Simulation summary

Task: estimate the Boltzmann equation in r2SCAN+D4, with W's mass set to 96 result for 2H-WS$_{2}$ (temperature: 300, mass of: W, mass: 96.0).
Answer: off-diagonal share of the phonon thermal conductivity at 300 K from r2SCAN Boltzmann transport with one atomic species assigned a different mass 0.03 %, relative weight of four-phonon processes in the scattering of heat-conducting phonons at 300 K after changing the mass of one atomic species (r2SCAN Boltzmann transport) 2.6 %, mean free path Λ$_{50}$ at which the normalized cumulative κ$_{lat}$ reaches 0.5 (r²SCAN BTE, one element's mass modified, T = 300 K) 215.2 nm, lattice thermal conductivity along the a axis at 300 K from the Boltzmann transport equation in r2SCAN with the atomic mass of one element changed 136.98 W m⁻¹ K⁻¹, κ$_{L}$ along b at 300 K (r2SCAN, phonon BTE, modified mass for one element) 136.98 W m⁻¹ K⁻¹ and κ$_{L}$ along c at 300 K (r2SCAN BTE, mass of one atomic species changed) 3.55 W m⁻¹ K⁻¹